Simulation summary

Q: What does PBEsol on HSE06 geometries give for a B dopant on an Al site adjacent to an Al vacancy defect (B_Al–Vac_Al) in wurtzite aluminum nitride in P63mc (charge -1, spin 1, about C1 symmetry, nucleus: Al with 4 N at 1.88 to 1.94 Å, 1.94 Å from the atom with the most spin)?
A: The quadrupole coupling eQVzz/h of ²⁷Al is 4.65 MHz and the net spin on the atom (in its Voronoi cell) is 0.001 electrons.